Ca2Rh2Sb(100) slab (space group C2/c), film thickness 4.8 Å by DFT-HSE06 => WF 3.14 eV
CrB4(001) slab (space group Pnnm), film thickness 7.1 Å by DFT-r2SCAN => WF 4.75 eV
La6Co2Pd, (11-20) film, about 14 Å thick ({10-10} on the underlying hexagonal axes), with Y for the outermost La by DFT-r2SCAN => WF 2.81 eV
CrAl8(001) slab (space group I4/mmm), film thickness 3.9 Å by DFT-HSE06 => WF 4.50 eV
MgRuIrGe(110) slab (space group F-43m), film thickness 8.5 Å by MS1 => WF 4.46 eV
RuNi2Cu(11-20) slab (space group R3m), film thickness 5.1 Å by GAM => WF 4.30 eV
Ta2Ni3(110) slab (space group P4/nmm), film thickness 6.6 Å by optPBE-vdW => WF 4.75 eV
V2MoS6 (space group C2/m), sheet, 2 layers by DFT (LDA) => WF 5.92 eV
TiSi, (010) film, about 8 Å thick, with Hf for the outermost Ti by DFT (LDA) => WF 3.81 eV
Ag2CuSnSe4(100) slab (space group I-4), film thickness 8.8 Å by DFT-r2SCAN => WF 5.24 eV
FeCoNi2(11-20) slab (space group P-3m1), film thickness 3.7 Å by optB88-vdW => WF 4.27 eV
PtPd3Ni4(100) slab (space group I4/mmm), film thickness 5.7 Å by r2SCAN+rVV10 => WF 4.81 eV
TaWS2Se2 (space group Cm), sheet, 2 ML by optB88-vdW (remark: doubtful) => WF 5.98 eV
Ni2AgSn4(10-11) slab (space group R-3m), film thickness 10.9 Å by r2SCAN+rVV10 => WF 4.47 eV
AuAg2In (space group I-4m2), (100) surface, 6.3 Å film by WC => WF 4.31 eV
Co4PtAl5(110) slab (space group P4/mmm), film thickness 5.9 Å by DFT-r2SCAN (remark: doubtful) => WF 4.95 eV